With HSE12s, we obtain for the Mo-Co compound MoCo8 (I4/mmm) a theoretical bandgap of 0.00 eV.
With r2SCAN, we obtain for neutral V_{Ta} in Ta-Pd compound TaPd (P4/mmm) (32-atom cell) a density of states within about 0.4 eV of the Fermi energy of 0.739 states/eV per atom.
Calculations on the Fe-Rh-Cu compound FeRhCu2 (I-4m2) with HSEsol yield a density of states within about 0.2 eV of the Fermi energy of 0.310 states/eV per atom, a near-EF spin polarization of -32.41 % and a largest atomic spin magnetic moment of 3.601 μ_B.
With PBEsol, we obtain for AsGaInN (Cm) a frequency of the lowest Γ-point optical mode (negative values denote imaginary frequencies) of 31.28 cm⁻¹.
Calculations on neutral V_{O} (next to 1 Hf) in La4HfZrO10 (lanthanum hafnium zirconium oxide) (Amm2) (48-atom cell, from the pure elements) with MACE-MPA-0 (machine-learned potential) yield a formation energy E_f of 5.06 eV.
Calculations on neutral V_{Pt} (site 2 of 4) in Hf-Pt-Ga compound Hf2Pt9Ga (P4/mmm) (24-atom cell) with r2SCAN yield a density of states within about 0.4 eV of the Fermi energy of 0.367 states/eV per atom.
With HSE06, we obtain for a (110) slab of Ta-W-Ir compound TaW4Ir5 (P4/mmm) (5.9 Å film) a theoretical bandgap of 0.00 eV.
Calculations on a two-dimensional crystal of LiScI4 (lithium scandium iodide) (C2/m) (2 layers) with sX-LDA yield an IP of 6.78 eV.
With r2SCAN+SOC, we obtain for a (110) slab of Zr-Au-Zn compound Zr2AuZn (P4/mmm) (6.6 Å film) an electron work function of 3.84 eV.
With PBEsol, we obtain for Ca2Pb3As3O12Br (P63/m) a theoretical bandgap of 3.23 eV.
With r2SCAN+rVV10, we obtain for Br_{Se} (site 6 of 6) in HfZrPtSe6 (hafnium zirconium platinum selenide) (P3m1) (1 in 24) an energy of substitution of 0.54 eV.
With AM05, we obtain for the Pb5S4Se(001) surface (I4/m) (11.9 Å film) an E_vac − E_CBM of 3.05 eV.
With HSE06, we obtain for Ge_{As} (site 2 of 2) in AsNb4P3 (Cm) (1 in 4) a density of states within about 0.4 eV of the Fermi energy of 0.205 states/eV per atom.
Calculations on the (110) surface of KBaHgSb (F-43m) (11.6 Å film) with PET-OMat-S (machine-learned potential) yield a surface formation energy of 0.29 J m⁻².
With SevenNet-0+D3(BJ) (machine-learned potential), we obtain for In3GaSe4 (indium gallium selenide) (Pm) an atomic volume of 28.4 A^3/atom.
With r2SCAN, we obtain for neutral v_{H} in fcc vanadium dihydride (24-atom cell) an average nearest-neighbor outward relaxation at the defect site of -0.021 Å and a maximum atomic displacement in the host lattice of 0.027 Å.